Computed values

H/Cu(111) at a coverage of 6.1 atoms/nm², recoil ejection of H from the surface, single trajectory, topmost H bonded to 3 Cu atoms of the slab and given 2.816 eV of kinetic energy along the outward normal, 0.66 nm² supercell, T = 0 K / r2SCAN molecular dynamics / gain in potential energy (at 2.39 fs): 0.54 eV / gain in potential energy (at 5.28 fs): 1.56 eV / gain in potential energy (at 9.55 fs): 2.33 eV / gain in potential energy (at 14.9 fs): 2.57 eV
single Ir adatom at an A-type step on Ir(111) with 50% Ta in the edge row, at every other site / r2SCAN+rVV10 (remark: the added element's arrangement is assumed) / energy at the step's foot relative to the terrace: -1.928 eV
amorphous 2:1:1 indium-gallium-zinc oxide, O atom (bonded to 2 In and 1 Ga; 2.49 Å from the defect) at interstitial H (charge -1; as H on metal; nearest metals Zn at 1.7 Å, Zn at 1.8 Å, In at 2.1 Å, In at 3.1 Å and In at 3.3 Å) / r²SCAN (remark: not checked against measurements; a learned potential made the glass; usually not the lowest form at this charge; without the cell's charged background, about 0.2 eV higher per unit of positive charge; with the core hole its sign may differ) / initial-state O 1s binding-energy shift (relative to its element's mean in the defect-free film): -0.71 eV / initial-state O 1s binding-energy shift (relative to the same atom without the defect): -0.08 eV
SiO2 on Si(001) (model 2), Si dangling bond (backed by three Si, a centre of the Pb family) near the interface, 1.3 Å into the Si from interface 2 / r²SCAN (remark: one site in one model; shallow levels aren't counted) / stable charge with the Fermi level at the VBM of Si: 0.00 e / stable charge with the Fermi level at the CBM of Si: -1 e
PhSH adsorbed on Ru(0001), with a quarter layer of O in hcp hollows (2×2), coverage 0.99 per nm², reacted: split into C6H5S (on O and Ru) and H (on Ru), 1 S-H bond opened / vdW-DF2 (remark: not checked against measurements; other products may be lower) / reactive adsorption energy from the gas (negative if exothermic): -0.13 eV
hydroxylated monoclinic HfO2(-111) surface (2.3 terminal OH/nm², 2.3 bridging OH/nm²), C atom (in C6H6N; bonded to H and 2 C; one of 5 alike) of the adsorbed product of the step OH* + aniline → NHPh* + H2O, adsorbate coverage of 0.76 per nm² / r2SCAN on r2SCAN+rVV10 geometries (remark: the product may have lower forms) / Bader charge of C (ground state): -0.11 e / Bader charge of C (with the core hole, counting its charge): -1.25 e / adsorbate's gain of Bader electrons with the core hole (which overstates the charge transfer): 0.17 / range of the initial-state C 1s shifts over the like atoms (highest less lowest): 0.40 eV
one Ag atom replacing one Si atom 1.5 Å under the Si-terminated (011) face of IrSi, b < a < c setting / RPBE on rescaled rev-vdW-DF2 geometries (remark: the same calculation in rev-vdW-DF2 missed its lab check on pure metals; metastable, as the impurity lies lower away from the site; reference state: a whole plane shifted sideways, so it may depend on the slab's size) / segregation energy (from the like site 4.5 Å deep, negative if this site is favored): -0.15 eV
bare Si(100) slab with p(2×2) dimer buckling, I atom (bonded to Si) of intact adsorbed SiH2I2, adsorbate coverage of 0.85 per nm² / r2SCAN ΔSCF on r2SCAN+rVV10 geometries (remark: its lab check passed, but had no case like this; at best metastable, as a reacted form is lower) / core-level I 3d5/2 binding energy (from the vacuum level of the adsorbate-free surface, calibrated to one measured line): 625.62 eV
quartz (silica) [P3_221], phosphorus-on-silicon substitution complexed with the fluorine interstitial, charge +1, spin 1/2, about C1 symmetry, nucleus: Si with 4 O at 1.62 to 1.88 Å and 1 F at 1.64 Å, 1.88 Å from the atom with the most spin / PBEsol on HSE06 geometries (remark: HSE06, which gave the structure, may spread the hole too far; the isotropic part lacks core polarization) / isotropic ²⁹Si hyperfine coupling a: 16.8 MHz / axial ²⁹Si hyperfine coupling b (A∥ = a + 2b): -0.40 MHz
gas-phase reaction Pb(OiPr)4 → PbH(OiPr)3 + Me2CO / PBE0-D3(BJ) (remark: not checked against measurements) / reaction enthalpy at 298 K: 47.8 kJ/mol / reaction entropy at 298 K and 1 bar: 203 J/(mol K)
SiH2I → SiH2 + I (gas phase) / CCSD(T)//ωB97X-D3(BJ) (remark: not checked against measurements) / bond dissociation energy at 0 K: 2.19 eV
zinc-blende boron phosphide, nitrogen interstitial, +1 charge state, 1 × 10²⁰ defects per cm³, excluding phonon scattering by free carriers / HSE06 (partly with r2SCAN force constants) + T-matrix and Boltzmann transport (remark: the same calculation in r2SCAN missed its lab check on dopants that give free carriers; from a small supercell, whose images affect the defect strongly) / mean phonon-defect scattering rate from the force-constant change alone (1.5 THz): 0.13 ns⁻¹ / mean phonon-defect scattering rate from the force-constant change alone (2 THz): 0.43 ns⁻¹ / mean phonon-defect scattering rate from the force-constant change alone (3 THz): 2.8 ns⁻¹ / mean phonon-defect scattering rate from the force-constant change alone (4 THz): 13 ns⁻¹ / mean phonon-defect scattering rate from the force-constant change alone (6 THz): 120 ns⁻¹ / mean phonon-defect scattering rate from the force-constant change alone (8 THz): 92 ns⁻¹